DFT results

SiClN(CH3)2(a) → N(CH3)2(a) + SiCl(a), NiSi(111), Ni/Si termination was studied in harmonic transition-state theory on RPBE//rev-vdW-DF2 (remark: the saddle has no imaginary mode on a rigid slab; the barrier may be too low, as DFT didn't follow the whole path), where its log10 kb (s⁻¹ per site, unit coverages) at 300 °C equals 3.5.
Co(CH2CHCH2)(CO)3(ad) → Co(CH2CHCH)(CO)3(ad) + H(ad) on Co/Si-terminated CoSi(100) precovered with 14.1 × 10¹⁴ Si atoms/cm² (periodic surface cell of 1.56 square nanometres) was studied in harmonic transition-state theory on optB88-vdW//rev-vdW-DF2 (remark: the same calculation in rev-vdW-DF2 missed its lab check on clean surfaces' barriers; the surface itself rearranges; an adsorbed state may be short-lived; may be too fast, as any rise to the separated fragments isn't counted), where its log10 kb (s⁻¹ per site, unit coverages) at 300 °C equals 0.2.
Within harmonic transition-state theory on RPBE//rev-vdW-DF2, the reaction Ti(N(CH3)2)3(Cp)* → Ti(cyclo[CCHCHCHCH])(N(CH3)2)3* + H* on Al-terminated Al3Ti(110) is found to have a log10 kb (s⁻¹ per site, unit coverages) at 300 °C of 1.7 and a log10 of the reactive sticking probability at 300 °C of -27.6.
Within harmonic transition-state theory on optB88-vdW//rev-vdW-DF2, Al(CH3)3_ads + RhF6_ads → Al(CH3)3F_ads + RhF5_ads over Rh(111) (remark: the same calculation in rev-vdW-DF2 missed its lab check on barriers; a bond is so stretched that an adsorbate may be little more than its pieces; a pose with a barely broken bond is lower; only an estimate, as no saddle converged; further bonds break past the saddle) is found to have a log10 kb (s⁻¹ per site, unit coverages) at 300 °C of -0.4.
Within harmonic transition-state theory on r2SCAN+rVV10//rev-vdW-DF2, the decomposition SiCl2I2* → SiClI2* + Cl* over Si-terminated PtSi(011), indexed with b < a < c (remark: the same calculation in rev-vdW-DF2 missed its lab check on barriers; a bond is so stretched that an adsorbate may be little more than its pieces; further bonds break past the saddle) is found to have a log10 kb (s⁻¹ per site, unit coverages) at 300 °C of -8.9.
Within harmonic transition-state theory on RPBE//rev-vdW-DF2, the reaction CH3I* → CH3* + I* on Si-terminated CoSi2(111) is found to have a log10 kb (s⁻¹ per site, unit coverages) at 300 °C of -5.2 and a log10 of the reactive sticking probability at 300 °C of -10.8.
CH3C(CH2)NH2* dissociation to CH2C(CH2)NH2* and H* on the Mo/N termination of β-Mo2N(001) was studied in harmonic transition-state theory on r2SCAN+rVV10//rev-vdW-DF2 (remark: the same calculation in rev-vdW-DF2 missed its lab check on barriers; the program warned about an electronic state), where its log10 kb (s⁻¹ per site, unit coverages) at 300 °C equals 4.1.
Within harmonic transition-state theory on RPBE//rev-vdW-DF2, cleavage of chlorine from surface-bound SiCl3I, with SiCl2I and Cl both staying adsorbed, on NiSi2(111) terminated by silicon is found to have a log10 kb (s⁻¹ per site, unit coverages) at 300 °C of -3.4 and a log10 of the reactive sticking probability at 300 °C of -15.0.